{"compound": "orthorhombic calcium arsenide (Ca3As2)", "space_group": "Cmcm, no. 63", "method": "r²SCAN", "volume per atom [Å³ per atom]": 28.5}
{"compound": "Al2RuO6", "space_group": "P42/mnm", "method": "r²SCAN", "volume per atom [Å³ per atom]": 9.4}